* Mn-Fe-Ni compound Mn2FeNi5 (Pmmm): MEAM (force field) minimum optical phonon frequency ω_min at the Γ point (imaginary modes negative) 127.8 1/cm
* aluminum tantalum carbide AlTaC2 (P3m1): PET-OMat-S (machine-learned potential) minimum optical phonon frequency ω_min at the Γ point (imaginary modes negative) 97.71 1/cm
* Si3As4 (P31c), -3.6% biaxial strain in the (0001) plane, other dimensions held: PET-MAD-S 1.6+D3(BJ) (machine-learned potential) minimum optical phonon frequency ω_min at the Γ point (imaginary modes negative) 58.99 1/cm
* ordered AlSe0.5S0.5 (P-3m1), using the Ga2SeS cell parameters: MACE-MPA-0+D3(BJ) (machine-learned potential) minimum optical phonon frequency ω_min at the Γ point (imaginary modes negative) 31.99 1/cm
* ordered Ba0.5Sr0.5SnS3 (Imm2): MACE-MPA-0 (machine-learned potential) minimum optical phonon frequency ω_min at the Γ point (imaginary modes negative) -69.14 1/cm
* In2AlP2As (I-4m2): GFN1-xTB (tight binding) minimum optical phonon frequency ω_min at the Γ point (imaginary modes negative) 32.33 1/cm
* titanium orthosilicate (TiSiO4) (Cmmm), -1% biaxial strain parallel to (001): MACE-MPA-0+D3(BJ) (machine-learned potential) minimum optical phonon frequency ω_min at the Γ point (imaginary modes negative) 172.5 1/cm
* cubic perovskite caesium lead fluoride, ε_biax = +2% in the (001) plane, all other strains zero: WC minimum optical phonon frequency ω_min at the Γ point (imaginary modes negative) -52.19 1/cm